crystal & space group & system & method & result \\
\hline
potassium zirconate & P6_3/mcm & (11-22) facet & DFT-r2SCAN & surface energy 0.64 J/m^2 \\
Tb2Cu7Ga3 & P2/m & (0 0 1) facet & RPBE & energy of hydrogen adsorption with the revised Perdew–Burke–Ernzerhof (RPBE) functional -0.23 eV; energy of adsorption of CH3 (GGA-RPBE) 0.64 eV; E_ads(H) − E_ads(CH3) (RPBE) -0.87 eV \\
U2SiSb & C2/m & (1 0 0) facet & RPBE & energy of adsorption of CO (GGA-RPBE) -0.54 eV \\
titanium triselenide & P2_1/m & - & r2SCAN+rVV10 & D_calc 5.42 g/cm³; energy relative to the most stable decomposition products 13 meV atom⁻¹; cohesive energy per atom 4.21 eV/atom \\